With PBEsol+SOC, we obtain for VNi6Ge6 (P6/mmm) a density of states N(E) averaged over approximately EF ± 0.4 eV of 0.579 states/eV per atom, a largest atomic spin magnetic moment of 1.436 μ_B and a largest magnitude of the atomic orbital moment μL of 0.017 μ_B.

With MS1, we obtain for Hf3Zr2MnGaSb2 (Amm2, No. 38) (AFM stacking of FM (100) layers) a density of states N(E) averaged over approximately EF ± 0.4 eV of 0.608 states/eV per atom and a largest atomic spin magnetic moment of 3.983 μ_B.

Calculations on W4NiGaS8 (F-43m) with GFN1-xTB (tight binding) (remark: doubtful: the average over energy may be far from the value at the Fermi level itself, and can even change the other way) yield a density of states N(E) averaged over approximately EF ± 0.4 eV of 0.562 states/eV per atom.

With LDA, we obtain for Mg3Pb3Cu4In4 (C2/m, No. 12) (75% unlike-species pairs, C2/m ordering) a density of states N(E) averaged over approximately EF ± 0.4 eV of 0.352 states/eV per atom.

Calculations on CoPd2 (C2/m, No. 12) (AFM stacking of FM (010) layers) with PBEsol+SOC yield a density of states N(E) averaged over approximately EF ± 0.4 eV of 1.473 states/eV per atom, a largest atomic spin magnetic moment of 2.017 μ_B and a largest magnitude of the atomic orbital moment μL of 0.101 μ_B.

With MS0, we obtain for V15Fe (Cmmm) a density of states N(E) averaged over approximately EF ± 0.4 eV of 1.443 states/eV per atom.

Calculations on Co3Ni5Ge4 (P3m1, No. 156) with PBEsol yield a density of states N(E) averaged over approximately EF ± 0.4 eV of 0.764 states/eV per atom.

With r²SCAN+SOC, we obtain for Sr4Pd8Bi3Sb (Fmm2, No. 42) a density of states N(E) averaged over approximately EF ± 0.4 eV of 0.446 states/eV per atom.

Calculations on TaSn2Pt2Se10 (C2/m) with r²SCAN+D3(BJ) yield a density of states N(E) averaged over approximately EF ± 0.4 eV of 0.290 states/eV per atom.

With r²SCAN, we obtain for Ga5Al3N4As4 (R3m) a density of states N(E) averaged over approximately EF ± 0.4 eV of 0.055 states/eV per atom.

Calculations on HfCoSi (Pnma, No. 62) (biaxial ε∥ = -2.4%, (001) plane) with PBEsol yield a density of states N(E) averaged over approximately EF ± 0.4 eV of 0.687 states/eV per atom, an energy difference ΔE with respect to the unstrained lattice of 16.46 meV/atom and an average in-plane stress (σxx + σyy)/2 (tensile > 0) of -7.982 GPa.

Calculations on Co3P (I-4, No. 82) with PBEsol yield a density of states N(E) averaged over approximately EF ± 0.4 eV of 1.126 states/eV per atom, a spin polarization P close to the Fermi level of -47.58 % and a largest atomic spin magnetic moment of 1.310 μ_B.